LuIrCu (Imma, #74) by r2SCAN -> shear modulus 61 GPa, Young's modulus 163 GPa
La4RhAu3 (Pmm2, #25) by r2SCAN -> shear modulus 17 GPa, Young's modulus 48 GPa
Cu2CdO3 (Pmmn, #59) by r2SCAN -> shear modulus 32 GPa, Young's modulus 85 GPa
Dy2SnSe (I41/amd) by r2SCAN -> shear modulus 42 GPa, Young's modulus 104 GPa